Computed values

formula & case & functional & shortest Mg-Ta distance [Å] & deformation energy of the sheet [eV] \\
\hline
Mg single atom on a free-standing 1H-TaS$_2$ monolayer with a single O-for-S substitution in the top S layer & TS for passing through the sheet & rev-vdW-DF2 & 3.21 & 5.11 \\